Calculated properties

According to RPBE//rev-vdW-DF2, atomic Cl adsorbed on Co/Si-terminated CoSi(100) precovered with 0.6 iPr-dad per nm² (1.56 nm² cell, iPr-dad: 1,4-diisopropyl-1,4-diazabutadiene) (remark: the same calculation in rev-vdW-DF2 missed its lab check on clean surfaces; the clean surface's cell may differ in width) has a change in adsorption energy relative to the clean surface (positive = weaker binding) of -0.02 eV.

At the DFT (PBEsol) level, a-Ru$_{65}$Ti$_{35}$ (generated by melt quenching) (remark: one sample is partly crystalline; a learned potential made the glass) shows a representative Ti-to-nearest-Ti distance of 2.87 angstrom, a typical nearest-neighbour distance from Ti to Ru of 2.48 angstrom and a representative Ru-to-nearest-Ru distance of 2.55 angstrom.

At the binary-encounter-Bethe (BEB) theory on G0W0 levels//ωB97X-D3(BJ) level, gaseous SnH2(NMe2)2 (name: bis(dimethylamido)dihydridotin) (remark: not checked against measurements) shows a 70 eV total electron ionisation (EI) cross-section of 22.4 Å², a 100 eV total electron ionisation (EI) cross-section of 21.5 Å², a 200 eV total electron ionisation (EI) cross-section of 16.7 Å², a 500 eV total electron ionisation (EI) cross-section of 9.66 Å² and a 1000 eV total electron ionisation (EI) cross-section of 5.81 Å².

At the hybrid DFT (HSE06) level, the (Sn$_{Ga}$ + Vac$_{Ga}$) complex in ZnGaInO$_4$ [P2/m] (no cation disorder, net spin moment per supercell 1 μB in charge state -1 and 0 μB in charge state -2) (remark: one charge is never the lowest (negative U); such values missed their lab check) shows an E$_{rel}$ (q = -1, from the q = -2 geometry) of 0.75 eV, a Huang-Rhys parameter for charge state -1, from the relaxed geometry of charge state -2 of 25, an effective vibrational energy ħΩ of the charge -1 state along the -1/-2 configuration coordinate of 23 meV, an E$_{rel}$ (q = -2, from the q = -1 geometry) of 1.18 eV, a Huang-Rhys parameter for charge state -2, from the relaxed geometry of charge state -1 of 35 and an effective vibrational energy ħΩ of the charge -2 state along the -1/-2 configuration coordinate of 30 meV.

According to r²SCAN molecular dynamics, the recoil ejection of N from the surface of β-Si$_3$N$_4$(0001) surface with 6.0 NH$_2$/nm² and 6.0 NH/nm² (kick along the outward normal to the N atom, which has 3 N-Si bonds to the surface and lies 2.10 Å below the highest atom, 1.50 nm² cell at 0 K, one trajectory after a recoil of 13.11 eV, the departing fragment being the kicked atoms with any ligands that hung on them, less any that have broken away) has an out-of-plane kinetic energy of the departing fragment at 136.35 fs of 0.07 eV, an out-of-plane kinetic energy of the departing fragment at 167.79 fs of 0.19 eV and an out-of-plane kinetic energy of the departing fragment at 197.65 fs of 0.21 eV.

At the harmonic transition-state theory on r²SCAN+rVV10//rev-vdW-DF2 level, the reaction Mo(CH2CHCHCH2)3* → Mo(CH2CHCHCH2)2(CH2CHCCH2)* + H* on Mo(110) precovered with 9.1 NH per nm² (1.75 nm² cell) (remark: the same calculation in rev-vdW-DF2 missed its lab check on clean surfaces' barriers; the layer has a lower arrangement that the search missed; any barrier to entering the layer is left out; may be too fast, as any rise to the separated fragments isn't counted) shows a base-10 logarithm of the reaction probability per incident gas molecule at 300 °C, if not blocked by the layer of 0.0.

According to RPBE//rev-vdW-DF2, CH$_3$CH$_2$CH$_2$CH/Ir(100) (remark: the same calculation in rev-vdW-DF2 missed its lab check) has a formation energy referenced to gas-phase CH$_4$ and H$_2$ of 3.15 eV.

According to DFT (r2SCAN), Te-doped GaAlAs$_2$ (P-4m2, 3.12% of As sites substituted, 6.8×10²⁰ cm⁻³) (ordered alloy, periodic dopants in charge state q = 0, undoped lattice parameters from r2SCAN, w/o SOC) (remark: not checked against measurements) has a number of delocalised electrons contributed per dopant of 1.

According to transition-state theory with Eckart tunneling on PW6B95-D3(BJ)//ωB97X-D3(BJ), the gas-phase addition MoO2Br2 + H2S → MoO(OH)(SH)Br2 (remark: not checked against measurements; may be far slower at low pressure) has a log10(k$_∞$/cm³ molecule⁻¹ s⁻¹) at 100 °C of -25.0, a log10(k$_∞$/cm³ molecule⁻¹ s⁻¹) at 200 °C of -22.8, a log10(k$_∞$/cm³ molecule⁻¹ s⁻¹) at 300 °C of -21.2 and a log10(k$_∞$/cm³ molecule⁻¹ s⁻¹) at 400 °C of -20.0.

At the TASK level, a triply Si-backbonded Si dangling-bond defect with additional O close to where HfSiO$_4$ meets the (001) face of silicon (0.6 Å deep in Si, interface 2, bottom Si(001)/HfSiO$_4$ interface) (remark: one site in one model; one charge is only metastable; a lower structure may be missing; the passivant also bonds to other atoms; the defect moves or rebonds away from this site; its rebonding leaves an atom further out short of a bond; the same calculation in HSE06 missed its lab check) shows an E$_t$ − E$_v$ (+1/0), Si of -0.29 eV.

At the rev-vdW-DF2 level, NH$_2$ on the Ru(10$\bar{1}$5) surface at a 2,4-dimethylpentadienyl precoverage of 1.2 nm⁻² (1.69 nm² cell, dmpd: 2,4-dimethylpentadienyl) (remark: this method missed its lab check on clean surfaces; the clean surface's cell may differ in width) shows a change in adsorption energy relative to the clean surface (positive = weaker binding) of 0.19 eV.

According to r²SCAN on HSE06 geometries, the (La$_{Zr}$ + La$_{Zr}$) complex in ZrHfO$_4$ [Pc] (polar orthorhombic phase, Hf and Zr in alternate (001) planes, charge -1, spin 1/2, about C1 symmetry, nucleus: Hf with 7 O at 1.98 to 2.30 Å, 3.97 Å from the atom with the most spin) (remark: this charge is never the stable one) has a ∫(ρ↑ − ρ↓) dV over the atom's Voronoi cell of 0.006 electrons.